TlAs3O8 (C2/c) | DFT-HSE06 | calculated band-gap energy: 5.1 eV
TiSn(BO₃)₂ (#148) | DFT-r2SCAN | elongation of the Wulff polyhedron: 1 | flatness of the Wulff polyhedron: 4.72 | surface area fraction of the dominant form on the equilibrium crystal shape: 60 % | ⟨γ⟩_Wulff: 0.24 J/m2 | 5 nm particle formation energy: -2.473 eV per atom | equilibrium crystal shape (ECS) sphericity Ψ: 0.622
Fe₁₇Ni₁₂ (#217), (100) slab | RPBE | DFT (RPBE) adsorption energy for O*: -0.422 eV
NbPtGe (#62) | DFT-PBEsol | density ρ: 12.68 g/cm^3 | energy relative to competing phases: -5 meV/atom | density of states at the Fermi level: 0.61 per eV per atom
ordered Ba₀.₈₇₅Sr₀.₁₂₅TiO₃ (#107) | an optimally tuned hybrid with spin-orbit coupling | calculated band-gap energy: 3.6 eV
CuHg₈Cd₃Te₁₂ (#1), (101) slab | r2SCAN+rVV10 | E_surf: 0.3 J/m2
Nd₃GaC₃ (#176) | r2SCAN+D4 | cell volume per atom: 19 A^3/atom
BiCd₂O₂(AsO₄) (#36) | DFT-r2SCAN | compression modulus: 69 GPa
LaSb₃Se₆ (#11) | DFT-HSE06 | net spin moment: 0.0 μ_B/atom
Co₁₁ZnGa₂₄ (#139) | DFT-r2SCAN | compression modulus: 126 GPa
Zn₃TeSe₂ (#9) | the study of doping limits (r2SCAN+rVV10, against HSE06's band edges) | EC − EF at the n-type doping limit: 0.10 eV | p-type Fermi-level pinning energy above the valence-band maximum: -0.41 eV
SrMg₇Al₁₆Ge₈N₃₂ (#121) | r2SCANh | E_form: -1.1 eV per atom